Simulation summary

Task: estimate the collision-limit rate theory on PW6B95-D3(BJ)//ωB97X-D3(BJ) result for the protonolysis channel of the gas-phase AlF$_{3}$ + CH$_{3}$CH(CH$_{3}$)OH reaction leading to Al(CH$_{3}$CH(CH$_{3}$)O)F$_{2}$ + HF (remark: the same calculation in ωB97M-V missed its lab check on rates; no saddle was found, and the real rate may be far lower; the pair may be trapped as a complex).
Answer: upper bound on log10(k$_{∞}$/cm³ molecule⁻¹ s⁻¹) at 100 °C -15.6, upper bound on log10(k$_{∞}$/cm³ molecule⁻¹ s⁻¹) at 200 °C -14.6, upper bound on log10(k$_{∞}$/cm³ molecule⁻¹ s⁻¹) at 300 °C -13.9 and upper bound on log10(k$_{∞}$/cm³ molecule⁻¹ s⁻¹) at 400 °C -13.4

Q: What does collision theory for hard spheres 5 Å across give for the abstraction reaction VCl$_{4}$ + SiH$_{3}$ → VCl$_{3}$ + SiH$_{3}$Cl in the gas phase (remark: not checked against measurements; no saddle was found, and the real rate may be far lower)?
A: The upper bound on log10(k$_{∞}$/cm³ molecule⁻¹ s⁻¹) at 100 °C is -9.4, the upper bound on log10(k$_{∞}$/cm³ molecule⁻¹ s⁻¹) at 200 °C is -9.3, the upper bound on log10(k$_{∞}$/cm³ molecule⁻¹ s⁻¹) at 300 °C is -9.3 and the upper bound on log10(k$_{∞}$/cm³ molecule⁻¹ s⁻¹) at 400 °C is -9.2.

Task: estimate the collision-limit rate theory on ωB97M-V//ωB97X-D3(BJ) result for the reaction RhCl(CO)$_{2}$(g) + SiH$_{3}$N(CH$_{3}$)$_{2}$(g) → Rh(N(CH$_{3}$)$_{2}$)(CO)$_{2}$(g) + SiH$_{3}$Cl(g) (ligand exchange) (remark: not checked against measurements; no saddle was found, and the real rate may be far lower; the pair may be trapped as a complex).
Answer: upper bound on log10(k$_{∞}$/cm³ molecule⁻¹ s⁻¹) at 100 °C -15.4, upper bound on log10(k$_{∞}$/cm³ molecule⁻¹ s⁻¹) at 200 °C -14.4, upper bound on log10(k$_{∞}$/cm³ molecule⁻¹ s⁻¹) at 300 °C -13.7 and upper bound on log10(k$_{∞}$/cm³ molecule⁻¹ s⁻¹) at 400 °C -13.2

Task: estimate the collision-limit rate theory on r2SCAN-D4//ωB97X-D3(BJ) result for gas-phase ligand exchange between Ga(C$_{2}$H$_{5}$)$_{3}$ and Al(CH$_{3}$)$_{3}$ to form Ga(C$_{2}$H$_{5}$)$_{2}$(CH$_{3}$) and Al(C$_{2}$H$_{5}$)(CH$_{3}$)$_{2}$ (remark: not checked against measurements; no saddle was found, and the real rate may be far lower).
Answer: upper bound on log10(k$_{∞}$/cm³ molecule⁻¹ s⁻¹) at 100 °C -9.5, upper bound on log10(k$_{∞}$/cm³ molecule⁻¹ s⁻¹) at 200 °C -9.5, upper bound on log10(k$_{∞}$/cm³ molecule⁻¹ s⁻¹) at 300 °C -9.4 and upper bound on log10(k$_{∞}$/cm³ molecule⁻¹ s⁻¹) at 400 °C -9.4

Task: estimate the collision-limit rate theory on PBE0-D3(BJ)//ωB97X-D3(BJ) result for the gas-phase protolysis Co(tmeda)Cl2 + CH3OH → Co(tmeda)(CH3O)Cl + HCl (tmeda: tetramethylethylenediamine) (remark: the same calculation in ωB97M-V missed its lab check on rates; no saddle was found, and the real rate may be far lower).
Answer: upper bound on log10(k$_{∞}$/cm³ molecule⁻¹ s⁻¹) at 100 °C -23.6, upper bound on log10(k$_{∞}$/cm³ molecule⁻¹ s⁻¹) at 200 °C -20.7, upper bound on log10(k$_{∞}$/cm³ molecule⁻¹ s⁻¹) at 300 °C -18.8 and upper bound on log10(k$_{∞}$/cm³ molecule⁻¹ s⁻¹) at 400 °C -17.5

Q: What does collision theory for hard spheres 5 Å across give for gas-phase ligand exchange between NbF$_{5}$ and AlH(CH$_{3}$)$_{2}$ to form NbHF$_{4}$ and Al(CH$_{3}$)$_{2}$F (remark: not checked against measurements; no saddle was found, and the real rate may be far lower)?
A: The upper bound on log10(k$_{∞}$/cm³ molecule⁻¹ s⁻¹) at 100 °C is -9.5, the upper bound on log10(k$_{∞}$/cm³ molecule⁻¹ s⁻¹) at 200 °C is -9.4, the upper bound on log10(k$_{∞}$/cm³ molecule⁻¹ s⁻¹) at 300 °C is -9.4 and the upper bound on log10(k$_{∞}$/cm³ molecule⁻¹ s⁻¹) at 400 °C is -9.4.

Task: estimate the collision-limit rate theory on CCSD(T)//ωB97X-D3(BJ) result for gas-phase ligand exchange between ZrCl$_{4}$ and Al(CH$_{3}$)$_{3}$ to form Zr(CH$_{3}$)Cl$_{3}$ and Al(CH$_{3}$)$_{2}$Cl (remark: not checked against measurements; no saddle was found, and the real rate may be far lower; a second search found a slower path, over a saddle).
Answer: upper bound on log10(k$_{∞}$/cm³ molecule⁻¹ s⁻¹) at 100 °C -10.3, upper bound on log10(k$_{∞}$/cm³ molecule⁻¹ s⁻¹) at 200 °C -10.0, upper bound on log10(k$_{∞}$/cm³ molecule⁻¹ s⁻¹) at 300 °C -9.7 and upper bound on log10(k$_{∞}$/cm³ molecule⁻¹ s⁻¹) at 400 °C -9.6

Task: estimate the collision-limit rate theory on PBE0-D3(BJ)//ωB97X-D3(BJ) result for the gas-phase reaction Al(CH3CH(CH3)O)(CH3)2 + Si(NH2)(OSiH3)3 → Al(NHSi(OSiH3)3)(CH3)2 + CH3CH(CH3)OH (second reactant: a molecular model of an amino group on oxide; surface modeled: silicon oxynitride) (remark: not checked against measurements; no saddle was found, and the real rate may be far lower; the pair has a much lower bound form, so the molecule may stay on the site instead; the new group bends back onto the metal, which a surface may not allow).
Answer: upper bound on log10(k$_{∞}$/cm³ molecule⁻¹ s⁻¹) at 100 °C -15.0, upper bound on log10(k$_{∞}$/cm³ molecule⁻¹ s⁻¹) at 200 °C -14.2, upper bound on log10(k$_{∞}$/cm³ molecule⁻¹ s⁻¹) at 300 °C -13.6 and upper bound on log10(k$_{∞}$/cm³ molecule⁻¹ s⁻¹) at 400 °C -13.2

Task: estimate the collision-limit rate theory on PW6B95-D3(BJ)//ωB97X-D3(BJ) result for the gas-phase ligand exchange ScCp2Cl + AlH3 → ScHCp2 + AlH2Cl (remark: not checked against measurements; no saddle was found, and the real rate may be far lower; the pair may be trapped as a complex).
Answer: upper bound on log10(k$_{∞}$/cm³ molecule⁻¹ s⁻¹) at 100 °C -16.7, upper bound on log10(k$_{∞}$/cm³ molecule⁻¹ s⁻¹) at 200 °C -14.9, upper bound on log10(k$_{∞}$/cm³ molecule⁻¹ s⁻¹) at 300 °C -13.8 and upper bound on log10(k$_{∞}$/cm³ molecule⁻¹ s⁻¹) at 400 °C -13.0

Task: estimate the collision-limit rate theory on PBE0-D3(BJ)//ωB97X-D3(BJ) result for the gas-phase ligand-exchange reaction CuI + AlCl3 → CuCl + AlCl2I (remark: not checked against measurements; no saddle was found, and the real rate may be far lower; the pair may be trapped as a complex).
Answer: upper bound on log10(k$_{∞}$/cm³ molecule⁻¹ s⁻¹) at 100 °C -16.6, upper bound on log10(k$_{∞}$/cm³ molecule⁻¹ s⁻¹) at 200 °C -15.0, upper bound on log10(k$_{∞}$/cm³ molecule⁻¹ s⁻¹) at 300 °C -13.9 and upper bound on log10(k$_{∞}$/cm³ molecule⁻¹ s⁻¹) at 400 °C -13.2

Q: What does collision-limit rate theory on ωB97M-V//ωB97X-D3(BJ) give for the homogeneous gas-phase protolytic reaction between NiCl$_{2}$ and CH$_{3}$OH producing Ni(CH$_{3}$O)Cl and HCl (remark: this method missed its lab check on rates; no saddle was found, and the real rate may be far lower)?
A: The upper bound on log10(k$_{∞}$/cm³ molecule⁻¹ s⁻¹) at 100 °C is -16.7, the upper bound on log10(k$_{∞}$/cm³ molecule⁻¹ s⁻¹) at 200 °C is -15.0, the upper bound on log10(k$_{∞}$/cm³ molecule⁻¹ s⁻¹) at 300 °C is -13.9 and the upper bound on log10(k$_{∞}$/cm³ molecule⁻¹ s⁻¹) at 400 °C is -13.1.

Q: What does collision theory for hard spheres 5 Å across give for the gas-phase ligand exchange AlH(CH3)2 + Al(C2H5)3 → Al(C2H5)(CH3)2 + AlH(C2H5)2 (remark: not checked against measurements; no saddle was found, and the real rate may be far lower)?
A: The upper bound on log10(k$_{∞}$/cm³ molecule⁻¹ s⁻¹) at 100 °C is -9.5, the upper bound on log10(k$_{∞}$/cm³ molecule⁻¹ s⁻¹) at 200 °C is -9.5, the upper bound on log10(k$_{∞}$/cm³ molecule⁻¹ s⁻¹) at 300 °C is -9.4 and the upper bound on log10(k$_{∞}$/cm³ molecule⁻¹ s⁻¹) at 400 °C is -9.4.

Task: estimate the collision-limit rate theory on PBE0-D3(BJ)//ωB97X-D3(BJ) result for the homogeneous gas-phase protolytic reaction between InCl$_{3}$ and CH$_{3}$OH producing In(CH$_{3}$O)Cl$_{2}$ and HCl (remark: the same calculation in ωB97M-V missed its lab check on rates; no saddle was found, and the real rate may be far lower).
Answer: upper bound on log10(k$_{∞}$/cm³ molecule⁻¹ s⁻¹) at 100 °C -21.0, upper bound on log10(k$_{∞}$/cm³ molecule⁻¹ s⁻¹) at 200 °C -18.5, upper bound on log10(k$_{∞}$/cm³ molecule⁻¹ s⁻¹) at 300 °C -16.9 and upper bound on log10(k$_{∞}$/cm³ molecule⁻¹ s⁻¹) at 400 °C -15.7

Task: estimate the collision-limit rate theory on PBE0-D3(BJ)//ωB97X-D3(BJ) result for gas-phase ligand exchange between ScCl$_{3}$ and Al(CH$_{3}$)$_{3}$ to form Sc(CH$_{3}$)Cl$_{2}$ and Al(CH$_{3}$)$_{2}$Cl (remark: not checked against measurements; no saddle was found, and the real rate may be far lower; the pair may be trapped as a complex).
Answer: upper bound on log10(k$_{∞}$/cm³ molecule⁻¹ s⁻¹) at 100 °C -14.3, upper bound on log10(k$_{∞}$/cm³ molecule⁻¹ s⁻¹) at 200 °C -13.0, upper bound on log10(k$_{∞}$/cm³ molecule⁻¹ s⁻¹) at 300 °C -12.1 and upper bound on log10(k$_{∞}$/cm³ molecule⁻¹ s⁻¹) at 400 °C -11.4

Q: What does collision theory for hard spheres 5 Å across give for the gas-phase ligand exchange MoO2F2 + Al(C2H5)3 → MoO2(C2H5)F + Al(C2H5)2F (remark: not checked against measurements; no saddle was found, and the real rate may be far lower)?
A: The upper bound on log10(k$_{∞}$/cm³ molecule⁻¹ s⁻¹) at 100 °C is -9.6, the upper bound on log10(k$_{∞}$/cm³ molecule⁻¹ s⁻¹) at 200 °C is -9.5, the upper bound on log10(k$_{∞}$/cm³ molecule⁻¹ s⁻¹) at 300 °C is -9.5 and the upper bound on log10(k$_{∞}$/cm³ molecule⁻¹ s⁻¹) at 400 °C is -9.4.

Task: estimate the collision-limit rate theory on CCSD(T)//ωB97X-D3(BJ) result for gas-phase ligand exchange between Ga(CH$_{3}$)$_{3}$ and AlH(CH$_{3}$)$_{2}$ to form GaH(CH$_{3}$)$_{2}$ and Al(CH$_{3}$)$_{3}$ (remark: not checked against measurements; no saddle was found, and the real rate may be far lower).
Answer: upper bound on log10(k$_{∞}$/cm³ molecule⁻¹ s⁻¹) at 100 °C -9.5, upper bound on log10(k$_{∞}$/cm³ molecule⁻¹ s⁻¹) at 200 °C -9.5, upper bound on log10(k$_{∞}$/cm³ molecule⁻¹ s⁻¹) at 300 °C -9.5 and upper bound on log10(k$_{∞}$/cm³ molecule⁻¹ s⁻¹) at 400 °C -9.5